Calculated properties

Task: estimate the r2SCAN+rVV10 result for Ga$_{2}$SiTe$_{5}$ (I$\bar{4}$2d).
Answer: total magnetic moment per atom 0.0 Bohr magnetons per atom

Task: estimate the r2SCAN+rVV10 result for P$_{2}$PtTi$_{3}$ (Pmm2).
Answer: mass per unit volume 7.73 g/cm³, decomposition energy ΔE$_{d}$ (compound minus competing phases) 91 meV atom⁻¹, energy of cohesion 5.81 eV/atom and DOS(E$_{F}$) 0.52 per eV per atom

Q: What does r2SCAN+U give for CrFe$_{6}$Li$_{9}$O$_{32}$P$_{8}$ (Pm) (element: Li)?
A: The calculated electronic band gap of the fully Li-deintercalated structure is 0.00 eV.

Task: estimate the G0W0 with the Bethe-Salpeter equation (from r2SCAN) result for MgB4O7 (Iba2).
Answer: calculated G0W0+BSE optical gap 8.06 eV, energy of the lowest-lying direct excitonic state at the G₀W₀+BSE level 8.06 eV and calculated exciton binding energy E$_{b}$ accounted for in the optical band gap 0.95 eV